Simulation summary

rev-vdW-DF2 run on clean Cu(100), ordered monolayer of the thiol C12H10S (R-SH → RS* + ½ H2, R = biphenyl-4-yl), 4.51 molecules per nm², 2 per cell (remark: this kind of calculation missed its lab check; without the metal adatoms that real thiolates bind; such tilts were far too large) finished: average chain tilt angle with respect to the surface normal = 22 deg
rev-vdW-DF2 run on adsorbate-free monoclinic HfO₂(1̄11) surface, ordered monolayer of the sulfonic acid C6H6O3S (R-SO3H → RSO3* + H*, R = phenyl, H* on a surface anion), 4.58 molecules per nm², 2 per cell (remark: this kind of calculation missed its lab check; such tilts were far too large) finished: average chain tilt angle with respect to the surface normal = 21.5 deg
rev-vdW-DF2 run on bare α-Al2O3(0001), ordered monolayer of the thiol C12H10S (R-SH → RS* + H*, R = biphenyl-4-yl, H* on a surface anion), 5.11 molecules per nm², 2 per cell (remark: this kind of calculation missed its lab check; such tilts were far too large) finished: average chain tilt angle with respect to the surface normal = 19 deg
rev-vdW-DF2 run on clean (101) facet of anatase-phase TiO₂, ordered monolayer of the thiol C12H10S (R-SH → RS* + H*, R = biphenyl-4-yl, H* on a surface anion), 3.45 molecules per nm², 2 per cell (remark: this kind of calculation missed its lab check; such tilts were far too large; protons moved, so the layer isn't quite the equation's product) finished: average chain tilt angle with respect to the surface normal = 44.5 deg